{"compound": "Ag3Sn", "space_group": "#44", "system": "(100) surface plane, film 4.7 angstroms in thickness", "method": "r2SCAN", "⟨dNN⟩ [Å]": 2.842, "separation of the film's two opposite outermost atomic planes [Å]": 3.362, "minimum nearest-neighbour distance [Å]": 2.810}
{"compound": "MoTlOI4", "space_group": "#5", "system": "freestanding sheet, 3-layer stack", "method": "r2SCAN+rVV10", "remark": "not the ground state", "⟨dNN⟩ [Å]": 2.556, "geometric thickness (center to center of the outermost atoms) [Å]": 17.59, "mean layer spacing [Å]": 6.840}
{"compound": "La4Ag3Sn", "space_group": "#139", "system": "(100) surface plane, film 13.5 angstroms in thickness", "method": "r2SCAN", "⟨dNN⟩ [Å]": 3.217, "separation of the film's two opposite outermost atomic planes [Å]": 11.23, "minimum nearest-neighbour distance [Å]": 3.136}
{"compound": "Ru4Co", "system": "thin (0001)-oriented layer, approximately 11 Å thick, {111} in cubic notation, with iron replacing the outermost ruthenium", "method": "PBEsol", "⟨dNN⟩ [Å]": 2.553, "geometric thickness (center to center of the outermost atoms) [Å]": 8.200}
{"compound": "VCo8", "space_group": "#139", "system": "(110) surface plane, film 15.7 angstroms in thickness", "method": "PBEsol", "remark": "doubtful", "⟨dNN⟩ [Å]": 2.412, "separation of the film's two opposite outermost atomic planes [Å]": 13.85, "minimum nearest-neighbour distance [Å]": 2.380}
{"compound": "PbS", "space_group": "#194", "system": "(11-20) surface plane, film 10.2 angstroms in thickness", "method": "PBEsol", "⟨dNN⟩ [Å]": 2.841, "separation of the film's two opposite outermost atomic planes [Å]": 7.846, "minimum nearest-neighbour distance [Å]": 2.798}
{"compound": "Hf2TiIrO8", "system": "thin (010)-oriented layer, ~10 Å slab cut parallel to {110} of the tetragonal parent structure, with Se occupying the outermost O sites", "method": "PBEsol", "⟨dNN⟩ [Å]": 2.010, "geometric thickness (center to center of the outermost atoms) [Å]": 11.19, "distance from a substituent to the closest unsubstituted atom of the slab [Å]": 2.441}
{"compound": "HfB2", "system": "thin (10-11)-oriented layer, approx. thickness 15 Å, Zr instead of the outermost Hf", "method": "PBEsol", "⟨dNN⟩ [Å]": 2.008, "geometric thickness (center to center of the outermost atoms) [Å]": 13.24, "distance from a substituent to the closest unsubstituted atom of the slab [Å]": 2.416}
{"compound": "Ni4ZnAl", "space_group": "#12", "system": "(100) surface plane, film 11.5 angstroms in thickness", "method": "r2SCAN", "⟨dNN⟩ [Å]": 2.422, "separation of the film's two opposite outermost atomic planes [Å]": 10.07, "minimum nearest-neighbour distance [Å]": 2.369}
{"compound": "TaV4Ga3", "space_group": "Immm", "system": "(100) surface, 8.5 Å film", "method": "r2SCAN", "⟨dNN⟩ [Å]": 2.541, "separation of the film's two opposite outermost atomic planes [Å]": 7.270, "minimum nearest-neighbour distance [Å]": 2.279}
{"compound": "La3Pt3P2", "space_group": "#63", "system": "(010) surface plane, film 11.0 angstroms in thickness", "method": "r2SCAN", "⟨dNN⟩ [Å]": 2.632, "separation of the film's two opposite outermost atomic planes [Å]": 8.929, "minimum nearest-neighbour distance [Å]": 2.242}
{"compound": "PdIn4", "space_group": "#125", "system": "(001) surface plane, film 5.8 angstroms in thickness", "method": "PBEsol", "⟨dNN⟩ [Å]": 2.777, "separation of the film's two opposite outermost atomic planes [Å]": 3.027, "minimum nearest-neighbour distance [Å]": 2.777}